Rb2RuCl5Br in I4mm, (100) surface, film thickness 3.5 Å by r2SCAN → highest spin magnetic moment among all atomic sites 1.476 μB
NiCu2Sn4 in C2/m by r2SCAN → unit-cell edge length a 12.37 Å, b-axis length 4.142 Å, unit cell dimension c 5.359 Å, crystallographic density Dx 8.275 g/cm^3, mean NN distance 2.585 Å, cell angle beta (conventional cell) 105.1 degrees
ZrPdSb in Pnma, (001) surface, film thickness 7.9 Å by r²SCAN+SOC (remark: doubtful: it includes the strain energy of another functional's geometry) → specific surface energy 1.52 J/m²
A15 Ta3Sn, Ca replacing Sn (CaSn), 1 of 8 replaced by PET-OMAD-S (machine-learned potential) (remark: doubtful) → substitution energy E_sub 3.46 eV
rock-salt ZrC in Fm-3m, Gd replacing Zr (GdZr), 1 of 16 replaced by PBEsol → average DOS within approximately ±0.4 eV of the Fermi level 0.175 states/eV per atom, DOS spin polarization near EF -0.23 %, total magnetic moment per cell 6.93 μB, highest spin magnetic moment among all atomic sites 6.834 μB
Ni2Fe2Pd3 in Cm by EAM (force field) → average volume per atom 13.0 Å^3/atom
YbCeSe3 in Cmcm, (100) surface, 6.0 Å film by PET-OMat-S (machine-learned potential) → specific surface energy 0.81 J/m²
Al2MoO6 in P4_2/mnm, (001) surface, film thickness 4.3 Å by PBEsol+U (remark: doubtful: it includes the strain energy of another functional's geometry) → specific surface energy 1.93 J/m²
AuBi in Fm-3m by r2SCAN → unit-cell edge length a 5.885 Å, crystallographic density Dx 13.23 g/cm^3, mean NN distance 2.943 Å, shortest nearest-neighbor distance 2.943 Å
Sr2Sb in I4/mmm, (100) surface, film thickness 12.4 Å by r²SCAN+rVV10 (remark: doubtful: it includes the strain energy of another functional's geometry) → specific surface energy 0.62 J/m²
TiPtSi in Pnma, neutral vacancy on the Pt sublattice (VPt), 24-atom host supercell by HSE06 → theoretical occupied-unoccupied gap 0.061 eV
zircon-type HoVO4, neutral vacancy on the Ho sublattice (v_{Ho}), 36-atom cell, μi = μi(pure element) by PBEsol → E_f 12.81 eV